Calculated properties

At the MACE-MPA-0 (machine-learned potential) level, AgCoZr4 in P4/mcc, #124 shows a V/N of 20.2 Å³/atom. According to DFT (r2SCAN), Ir3NiZr2 in R-3m, #166 has a V/N of 16.0 Å³/atom. At the DFT-PBEsol level, ZnSnO3 in C2 shows a V/N of 16.7 Å³/atom. According to DFT (r2SCAN), Al2As3In6N4P in Cm, #8 has a V/N of 21.8 Å³/atom. At the DFT-PBEsol level, In2Ru in P4/mmm, #123 shows a V/N of 20.7 Å³/atom. At the DFT-PBEsol level, VCrRu10 in P1 shows a V/N of 13.1 Å³/atom. According to DFT-PBEsol, β-O2Pt in Pnnm, #58 has a V/N of 10.6 Å³/atom. According to MACE-MPA-0 (machine-learned potential), FeScZr2 in Pnma, #62 has a V/N of 20.1 Å³/atom.